Simulation summary

With r2SCAN+rVV10, we obtain for UOI [C2/m] an average electron effective mass of 6.60 m_e.
With r2SCAN+rVV10, we obtain for TlHCl2 [I4/mcm] an average electron effective mass of 0.37 m_e.
With r²SCAN, we obtain for NaYTiO4 [Pbcm] an average electron effective mass of 0.94 m_e.
With r2SCAN+rVV10, we obtain for Zr2AtCl5 [Amm2] an average electron effective mass of 2.10 m_e.